the gas-phase protolysis TiH2I2 + H2 → TiH3I + HI
functional: ωB97X-D3(BJ)
reacting Ti-I bond length in reactant 1: 2.50 Å
MBO of the reacting Ti–I bond in reactant 1: 1.24
Hirshfeld partial charge on the Ti atom of the first reactant: 0.34 e
reactive hydrogen–hydrogen bond length in the second reactant: 0.76 Å
Mayer bond order of the reactive hydrogen–hydrogen bond in reactant 2: 1.00

the product complex of the gas-phase protolysis TaH2Cp2Cl + HCl → TaHCp2Cl2 + H2, singlet
functional: ωB97X-D3(BJ)
internuclear distance R(H–H) of the bond created by the reaction: 0.76 Å
Mayer bond index for the H-H bond formed by the reaction: 0.98

Si(100)-(2×1)-H phase with all dimers doubly occupied as H–Si–Si–H, band of the skeletal bend at N bonded to two C and Mo (mixed with the skeletal bend at Mo bonded to three N and Si; Mo-N stretch of N bonded to two C and Mo; one mode per cell) at the reacting site after the step Si-H* + Mo(NtBu)2(NMe2)2 → Si-Mo(NtBu)2(NMe2)* + HNMe2, cell area 1.2 nm²
functional: r²SCAN+rVV10
remark: the product may have lower forms; less sure, as it couples to atoms that were held
harmonic wavenumber: 329 cm^-1
ν̃_harm with H replaced by ²H: 288 cm^-1

amorphous In-Zn-O with In:Zn = 5:1, O atom (bonded to 4 In; to 3 In without the defect; 3.66 Å from the defect) at interstitial H (charge -1; as a hydroxyl; nearest metals In at 2.4 Å, In at 2.7 Å, In at 2.8 Å, In at 2.8 Å and Zn at 3.2 Å)
functional: HSE06 on r²SCAN geometries
remark: such values missed their lab check; a learned potential made the glass; it may ionize in a larger cell; metals trap two of the electrons, and in HSE06 such forms are almost never as stable as charge +1; includes a lasting rearrangement of the glass
¹⁷O C_Q: -0.87 MHz

tantalum disilicide (space group P6222, No. 180), vacancy-mediated Re diffusion, occupying the Ta lattice site, associated with a missing Ta atom
functional: optB86b-vdW on r²SCAN geometries
remark: not checked against measurements
impurity–vacancy binding energy (positive if attractive): 0.32 eV

theta-TaN(0001) terminated by Ta, ordered monolayer of the amine C8H19N (R-NH2 → RNH2*, R = octyl), surface density 3.84 molecules per nm², 2 in each cell
functional: rev-vdW-DF2
count of tail torsion angles in the gauche state: 0 per cell
mean molecule–substrate bond count: 1 per molecule
mean N_ads–Ta_surf bond length: 2.33 Å

aqueous Si(OSiH3)F2-OSiH3 + H3PO4 + H3O⁺ reaction (Si–O cleavage, SiO2 cluster model), 3 additional explicit water molecules, 1 M preassociated etchant, associative pathway
functional: r²SCAN-D4/SMD//B3LYP-D4
remark: this method missed its lab check
ΔG of the reactant complex vs. separated reactants (25 °C): 32.0 kJ/mol
Gibbs energy of activation Δ‡G for TS1 measured from the isolated reactants (formation of the Si-O bond, 25 °C): 62.7 kJ/mol
free energy of intermediate 2 (an adduct) with respect to the isolated reactants at 25 °C: 53.3 kJ/mol
ΔG(INT3, adduct) vs. separated reactants at 25 °C: 66.2 kJ/mol
free energy of the third transition state (Si-O bond breaking) with respect to the isolated reactants at 25 °C: 70.6 kJ/mol

a free-standing (110) film of 4 cation layers cut from α-PbO2-type (Pbcn) TiO2, indexed on a 4.5 × 5.5 × 4.9 Å cell, with 2 HF taken up on each face per 35 Å² cell
functional: r²SCAN+rVV10
remark: not checked against measurements
ECN of cation layer 1 from each surface, averaged over the two sides: 5.4
ECN of cation layer 2 from each surface, averaged over the two sides: 5.6

gaseous Cr(CO)3(NMe3), name: tricarbonyl(trimethylamine)chromium
functional: ωB97M-V//ωB97X-D3(BJ)
remark: not checked against measurements; a ground state's spin is unsure
adiabatic IE: 5.54 eV

amorphous Ga-Zn oxide (Ga:Zn = 1:5), O atom (neighbours Zn at 1.95 Å (which has 4 O), Zn at 1.96 Å (4 O), Zn at 2.00 Å (4 O), Ga at 2.11 Å (5 O)), defect-free, quenched sample 3, 1 eV broadening, energy scale calibrated to ZnO's measured peak
functional: LAK with a full core hole on r²SCAN geometries
remark: not checked against measurements; a learned potential made the glass
absolute height of the 1st of 2 peaks in the oxygen K-edge absorption spectrum: 1.15 Mb
O K-edge absorption cross section at the 2nd of 2 peaks: 0.49 Mb

post-reaction complex for the gas-phase ligand metathesis ScBr3 + In(CH3)3 → Sc(CH3)Br2 + In(CH3)2Br, singlet state
functional: PBE0-D3(BJ)//ωB97X-D3(BJ)
remark: not checked against measurements
H_rel (298 K, separated reactants as zero): -133.8 kJ/mol

the gas-phase ligand exchange GaH2(CH3) + SiH4 → GaH3 + SiH3CH3
functional: transition-state theory with Eckart tunneling on ωB97M-V//ωB97X-D3(BJ)
remark: not checked against measurements
base-10 logarithm of the limiting high-pressure rate constant k_∞ in cm³ molecule⁻¹ s⁻¹ at 100 °C: -29.9
base-10 logarithm of the limiting high-pressure rate constant k_∞ in cm³ molecule⁻¹ s⁻¹ at 200 °C: -26.4
base-10 logarithm of the limiting high-pressure rate constant k_∞ in cm³ molecule⁻¹ s⁻¹ at 300 °C: -24.1
base-10 logarithm of the limiting high-pressure rate constant k_∞ in cm³ molecule⁻¹ s⁻¹ at 400 °C: -22.4

alpha-beryllia, interstitial Pt
functional: HSE06 hybrid DFT
remark: a lower state may be missing; this method missed its lab check on levels
emission bandwidth at 300 K for electron capture by a center of charge +1: 0.83 eV

6-layer stack of BN in Ab Ca Ab Bc Ab Bc stacking, stacking sequence read from the bottom up, capital letters denote anions
functional: optB86b-vdW
remark: not checked against measurements
change in average atomic-site electrostatic potential from layer 1 to layer 2 (numbered from the bottom up): -112.7 mV
change in average atomic-site electrostatic potential from layer 2 to layer 3 (numbered from the bottom up): 141.8 mV
change in average atomic-site electrostatic potential from layer 3 to layer 4 (numbered from the bottom up): 140.1 mV
change in average atomic-site electrostatic potential from layer 4 to layer 5 (numbered from the bottom up): -135.5 mV
change in average atomic-site electrostatic potential from layer 5 to layer 6 (numbered from the bottom up): 112.5 mV

zinc(II) oxide (space group P63mc, No. 186), N replacing O at a mixed edge–screw threading dislocation with an a+c Burgers vector, b = 1/3⟨11-23⟩, line direction [0001], slip plane (1-100), lowest-energy core found, one defect every 10.4 Å along the line
functional: r2SCAN meta-GGA
distance between N and its closest neighboring atom at the core, charge +2: 1.37 Å
Löwdin charge on N at the dislocation core in charge state +2: -0.73 e
m_Hirshfeld(N) at the dislocation core, q = +2: 0.45 Bohr magnetons
distance of the lowest-energy site from the dislocation core centre, charge state +2: 4.2 Å
Voronoi excess volume, before segregation, of its most favourable core site at charge +2: -6.0 %

Si DB with 3 O back-bonds near a nitrided SiO2/Si0.75Ge0.25(110) interface (Si0.75Ge0.25 strained to Si), 6.1 Å into the amorphous SiO2 from interface 1, total charge 0, reaction: Si• + H2O → Si-OH + H
functional: HISS
remark: one path at one site in one model; the bonds that change differ from those named; only one step of a longer route, starting from an intermediate; the products have a lower arrangement; not checked against measurements
final-state energy relative to the isolated neutral dangling bond and gas-phase H2O: -0.64 eV